Computed values

Ni2In3 (P-3m1) was studied in DFT-PBEsol, where its ρλ figure of merit for c-axis transport equals 18.78 10⁻¹⁶ Ω m². PtCuAl (P3m1) (on the lattice of CoCuAl) was studied in DFT-PBEsol, where its ρλ figure of merit for c-axis transport equals 6.741 10⁻¹⁶ Ω m². Within DFT-PBE, BaGa2B2 (I4/mmm) is found to have a ρλ figure of merit for c-axis transport of 24.63 10⁻¹⁶ Ω m². PdNiSi (P3m1) was studied in DFT-PBE, where its ρλ figure of merit for c-axis transport equals 11.00 10⁻¹⁶ Ω m².